Calculations on Ga replacing Zn (site 3 of 3) in CdZn6S7 (C2) (1 in 12) with r²SCAN yield a lattice parameter along the a axis of 12.22 Å, a unit-cell edge length b of 5.489 Å, a lattice parameter c of 8.709 Å, a ⟨d⟩ from the doped site to its 4 NNs of 2.443 Å and a volumetric strain based on volume per atom of 1.710 %. Calculations on Ge replacing Ga (site 1 of 3) in In3Ga3P5As (Pm) (1 in 6) with r²SCAN yield a lattice parameter along the a axis of 7.015 Å, a unit-cell edge length b of 4.075 Å, a lattice parameter c of 9.897 Å, a ⟨d⟩ from the doped site to its 4 NNs of 2.476 Å and a volumetric strain based on volume per atom of 0.930 %.